DFT results

Calculations on the CrMnAl₂(110) surface (P4mm, no. 99) (film thickness 4.1 Å) with vdW-DF2 yield a magnetic moment of 0.18 μ_B/atom. Calculations on a (010)-oriented film of CrPt₅ (around 12 angstroms thick, outermost platinum swapped out for nickel) with r2SCAN yield a magnetic moment of 0.88 μ_B/atom. Calculations on the CeTiGe(001) surface (P4/nmm, no. 129) (film thickness 15.5 Å) with LDA yield a magnetic moment of 0.08 μ_B/atom. Calculations on the (001) surface of NdP5 (P21/m) (5.2 Å film) with PBEsol+SOC yield a magnetic moment of 0.50 μ_B/atom. Calculations on FePt₂Ni (I-4m2, no. 119) with PBEsol yield a magnetic moment of 1.07 μ_B/atom. Calculations on the YFeB(100) surface (P4/nmm, no. 129) (film thickness 3.5 Å) with mBEEF yield a magnetic moment of 0.27 μ_B/atom. With HSE03, we obtain for the Fe₅PtPd₃Ni(110) surface (P4mm, no. 99) (film thickness 5.6 Å) a magnetic moment of 1.90 μ_B/atom. Calculations on the LaCrS₃(001) surface (Pnma, no. 62) (film thickness 6.5 Å) with r2SCAN yield a magnetic moment of 0.60 μ_B/atom. Calculations on the TlNiGaF₆(11-20) surface (P312, no. 149) (film thickness 10.4 Å) with PBEsol yield a magnetic moment of 0.22 μ_B/atom. Calculations on Ca₂CoO₃ (Immm, no. 71) with PBEsol yield a magnetic moment of 0.19 μ_B/atom. Calculations on HfNbTi₂O₈ (Cmmm, no. 65) with AM05 yield a magnetic moment of 0.00 μ_B/atom. Calculations on PuBi (Fm-3m) with PBEsol (remark: not the ground state) yield a magnetic moment of 2.53 μ_B/atom. Calculations on a (11-20) film of Ir2CoAl (about 8 Å thick) with PBEsol yield a magnetic moment of 0.32 μ_B/atom. With HISS, we obtain for RuCoCuAl (F-43m, no. 216) a magnetic moment of 0.47 μ_B/atom. With r2SCAN, we obtain for the CeZn₂Al₂(100) surface (I4/mmm, no. 139) (film thickness 4.2 Å) a magnetic moment of 0.28 μ_B/atom. Calculations on the MnFe₂Ni(11-20) surface (R-3m, no. 166) (film thickness 6.1 Å) with HISS yield a magnetic moment of 2.38 μ_B/atom. Calculations on Sr₄IrO₆ (R-3c, no. 167) with HSE06 yield a magnetic moment of 0.09 μ_B/atom. Calculations on TiTaMnIr (F-43m, no. 216) with PBEsol (remark: doubtful) yield a magnetic moment of 0.00 μ_B/atom. Calculations on the Ti₅Ga₃(101) surface (I4/mcm, no. 140) (film thickness 8.9 Å) with r2SCAN yield a magnetic moment of 0.51 μ_B/atom. Calculations on a (0001) film of CrCo3 (about 8 Å thick, with Fe for the outermost Co) with PBEsol (remark: doubtful) yield a magnetic moment of 0.66 μ_B/atom. With HSE12s, we obtain for the Y₃Co₂Ni(110) surface (P4/mmm, no. 123) (film thickness 9.4 Å) a magnetic moment of 0.57 μ_B/atom. Calculations on a (100)-oriented film of TiCo₂Al (thickness ≈ 9 Å, indices referred to the ordered cell, Ga substituted for the outermost Al) with vdW-DF-C09 (remark: doubtful: the cells may be in different spin or electronic states, so their differences needn't come from the stated change) yield a magnetic moment of 0.11 μ_B/atom. Calculations on the CePdSb(11-20) surface (P6₃/mmc, no. 194) (film thickness 4.6 Å) with PBEsol yield a magnetic moment of 0.33 μ_B/atom. With PBEsol, we obtain for Ba2SrFe2SnO9 (P-3m1) a magnetic moment of 0.52 μ_B/atom.